According to PBEsol at r2SCAN's lattice, the (Vac_Ga–Si_Ga) defect complex in GaP (Cs geometry, charge q = 0) (remark: the ground state's spin is unsure) has a Si–P separation averaged over 4 neighbours of the defect's silicon atom (64-site supercell, single-k-point sampling) of 2.296 Å.